| Formula | Symmetry | Theory | Remark | Result |
|---|---|---|---|---|
| cuprite Cu$_{2}$O (111) with a trigonal MgBe$_{2}$N$_{2}$ (0001) overlayer | - | r2SCAN+rVV10 | - | work of separation 1.70 J/m2; shortest distance across the interface 1.59 Å; interface dipole (ID) -1.16 eV |
| cubic NaF (100) with an orthorhombic Ag$_{2}$BaSnS$_{4}$ (001) overlayer | - | r2SCAN+rVV10 | - | work of separation 0.209 J/m2; shortest distance across the interface 2.67 Å; interface dipole (ID) 0.261 eV |
| cubic CoCr$_{2}$O$_{4}$ (110) with an orthorhombic Cu$_{2}$SnTe$_{3}$ (010) overlayer | - | r2SCAN+rVV10 with HSE06 band edges | this method failed a lab check: a barrier's change between two metals on one substrate | Schottky barrier Φ$_{n}$ 1.75 eV; Schottky barrier Φ$_{p}$ 2.11 eV |
| cubic GeTe (100) with an orthorhombic CrB (010) overlayer | - | r2SCAN+rVV10 | - | shortest distance across the interface 2.32 Å; interface dipole (ID) -0.152 eV |
| LaOI on SnS | - | r2SCAN+rVV10 | - | interlayer binding energy per unit area 12.7 meV/Å²; interlayer spacing 3.64 Å; interfacial dipole shift -0.139 eV |
| Fm-3m Li2S(110) on C2/m Ga2O3(100) | - | r2SCAN+rVV10 with HSE06 band edges | - | barrier height for holes going from Li$_{2}$S to Ga$_{2}$O$_{3}$ 1.40 eV; barrier height for electrons going from Ga$_{2}$O$_{3}$ to Li$_{2}$S 1.56 eV |
| Ca(OH)$_{2}$/SiH bilayer | - | r2SCAN+rVV10 with HSE06 band edges | - | barrier height for electrons going from SiH to Ca(OH)$_{2}$ 1.69 eV |
| Hf$_{2}$ZnN | Cmcm | r2SCAN | - | average volume per atom 15.0 Å³/atom |
| tetragonal HgCdTe$_{2}$ (112) [zincblende (110)] with a cubic BeSe (110) overlayer | - | r2SCAN+rVV10 | - | work of separation 0.211 J/m2; shortest distance across the interface 2.54 Å; interface dipole (ID) 0.366 eV |
| interface of Al$_{x}$Ga$_{1-x}$N (x = 0.5625) with Al$_{x}$Ga$_{1-x}$N (x = 0.3125), coherently strained to (0001)-oriented GaN | - | HSE06 with spin–orbit coupling | - | barrier height for electrons going from Al$_{0.5625}$Ga$_{0.4375}$N to Al$_{0.3125}$Ga$_{0.6875}$N -0.331 eV; calculated bandgap of Al$_{0.5625}$Ga$_{0.4375}$N 4.22 eV; calculated bandgap of Al$_{0.3125}$Ga$_{0.6875}$N 3.80 eV |
| interface of GaAs with AlAs$_{1-x}$P$_{x}$ (x = 0.9375), coherently strained to (110)-oriented GaAs | - | HSE06 with spin–orbit coupling | - | barrier height for electrons going from GaAs to AlAs$_{0.0625}$P$_{0.9375}$ -0.171 eV; barrier height for holes going from GaAs to AlAs$_{0.0625}$P$_{0.9375}$ 0.884 eV; calculated bandgap of GaAs 1.30 eV; calculated bandgap of AlAs$_{0.0625}$P$_{0.9375}$ 2.02 eV |
| tetragonal MnF$_{2}$ (101) with an orthorhombic SrZnO$_{2}$ (001) overlayer | - | r2SCAN+rVV10 | - | work of separation 1.45 J/m2; shortest distance across the interface 1.99 Å; interface dipole (ID) -0.671 eV |